Simulation summary

| Formula | Symmetry | System | Method | Remark | Result |
|---|---|---|---|---|---|
| Nb4AuSiC2 | P-6m2 | - | PBEsol | - | density of states within about 0.4 eV of the Fermi level 0.500 states/eV per atom |
| SnGe2Se2Te | Cmc2_1 | - | PBEsol | - | lowest optical phonon at the zone centre (negative if imaginary) 38.58 cm⁻¹ |
| KLaSSe (11-20) surface | R3m | film 10.8 angstroms in thickness | r²SCAN+SOC | - | ionization energy 4.5 eV |
| SrY4Pt4 | C2/m | - | PET-OMAD-S (machine-learned potential) | - | elastic Debye temperature 190.0 K |
| ordered Cd0.75Zn0.25S (11-20) surface | R3m | film 8.1 angstroms in thickness | BEEF-vdW | doubtful: it includes the strain energy of another functional's geometry | surface energy 0.4 J/m² |
| TaCuZn2 | P4/mmm | - | PBEsol | - | density of states within about 0.2 eV of the Fermi level 0.371 states/eV per atom; mean Fermi velocity 6.628 10⁵ m/s; shear modulus (Hill average) 68.57 GPa; Young's modulus (Hill average) 179.2 GPa; elastic constant C11 253.3 GPa; elastic constant C12 100.3 GPa |
| CdSiP2 | I-42d | Ru substituting for Cd, 1 in 8 | r²SCAN+D3(BJ)-ATM | - | substitution energy 1.3 eV |
| Y2CuZnAs2O2 | P-4m2 | Ga substituting for Zn, 1 in 4 | r2SCAN | - | density of states within about 0.4 eV of the Fermi level 0.176 states/eV per atom |
| PbSe (10-10) surface | P6_3/mmc | film 14.6 angstroms in thickness | PET-OMAD-S (machine-learned potential) | - | surface energy 0.3 J/m² |
| LaNiN | P4_2/mmc | Pd dopant on a Ni site, 25% Pd substitution | HSE06 | - | density of states within about 0.4 eV of the Fermi level 0.165 states/eV per atom |
| Cr2Co3Ni3S8 | F222 | - | PET-OMat-S (machine-learned potential) | - | transverse speed of sound in a polycrystal 2.435 km/s; elastic Debye temperature 313.2 K |
| ordered Fe2CoSn0.5Si0.5 | P-4m2 | Mn dopant on a Fe site (13-fold site), 1-in-16 replacement | r2SCAN | - | substitution energy -0.1 eV |
| orthorhombic SrCuO2 | - | Pt dopant on a Cu site, 1-in-8 replacement | r2SCAN | - | lattice constant a 3.600 Å; lattice constant b 16.26 Å; lattice constant c 3.937 Å; mean distance from the doped site to its 4 nearest neighbours 2.021 Å; change in volume per atom 1.080 % |
| TiAuIn2 | P4/mmm | neutral Au-site vacancy, 32 atoms/cell | HSE06 | - | density of states within about 0.4 eV of the Fermi level 0.481 states/eV per atom |
| SrIrCuO5 (010) surface | C2/c | film 9.4 angstroms in thickness | r2SCAN | - | density of states within about 0.2 eV of the Fermi level 0.385 states/eV per atom; spin polarisation near the Fermi level 60.23 %; largest spin moment on one atom 0.655 μB |
| L21 ZrAu2In | - | neutral Au-site vacancy, 32-atom supercell, elemental reference states | r²SCAN-L | doubtful: it includes the strain energy of another functional's geometry | formation energy 0.6 eV |
| MgIr2In | Fm-3m | (110) surface, 6.7 Å film | HSE06 | - | work function 4.6 eV |
| Y2PtCu4Ga3 | P-4m2 | Zr dopant on an Y site, 1-in-8 replacement | BEEF-vdW | doubtful: it includes the strain energy of another functional's geometry | substitution energy 0.9 eV |
| ScCuIn (10-10) surface | P-62m | film 6.3 angstroms in thickness | LDA | doubtful: it includes the strain energy of another functional's geometry | surface energy 1.9 J/m² |
| Rb2Cd2OSeS | P-1 | - | PBEsol | - | electron effective mass 0.21 electron masses |
| Ga4Al4Te3Se5 | P3m1 | Sb substituting for Te (site 1 of 3), 1 in 9 | MACE-MPA-0+D3(BJ) (machine-learned potential) | - | substitution energy 1.0 eV |
| CdO (110) surface | Pm-3n | film 8.8 angstroms in thickness | PBEsol | - | electron affinity 4.9 eV |
| Sc2Zr3Zn2 (11-20) surface | R3m | film 9.5 angstroms in thickness | HSE06 | - | calculated band gap 0.0 eV |
| Sb2SSeI2 | Pm | sheet, 1 layer | HSE06+D3(BJ) | - | calculated smallest direct gap 2.257 eV; hole mass (harmonic mean over directions) 0.813 m_e |
| FeGaAl | I4mm | - | r2SCAN | - | lattice constant a 3.014 Å; lattice constant c 8.263 Å |
| Ca3LaZn8 | P3 | neutral Ca-site vacancy (next to 3 Ca, 1 La and 12 Zn), 36 atoms/cell | PBEsol | - | density of states within about 0.4 eV of the Fermi level 0.504 states/eV per atom |
| Na2LiRhH6 | Fm-3m | (110) surface, 10.2 Å film | MS-B86bl | doubtful: the run may have ended in a false, metastable or unconverged electronic or spin state | calculated smallest direct gap 3.034 eV |
| Sn5CdTe3Se3 | P1 | - | PBEsol | doubtful: the cell and its end members may not have kept one structure | energy of mixing from Sn5CdSe6 and Sn5CdTe6 in the C2/m structure 12.47 meV/atom |
| Zr2Pt2AlBi | Fdd2 | Ag dopant on a Pt site, 1-in-8 replacement | r2SCAN | - | calculated widest gap near the Fermi level 0.954 eV; calculated gap between filled and empty levels 0.000 eV |
| Zr3Se | - | (110) film, about 8 Å thick, with Hf for the outermost Zr | HSE06 | - | work function 3.3 eV |
| RbSnCl3 | P2_1/m | - | PBEsol+D3 | - | electron effective mass 2.78 electron masses |
| TiSn2S2Se4 | P-3m1 | P dopant on a Se site (next to 3 Ti), 1-in-16 replacement | r²SCAN+D3(BJ) | doubtful | substitution energy 1.8 eV |